Simulation summary

Q: What does r2SCAN with HSE06 band edges give for O_{P} in PtSi3P2 (space group P1) (site 1a at 0.94 0.56 0.6, in the growth that favours it most)?
A: The formation energy for E_F in the middle of the band gap is 2.45 eV.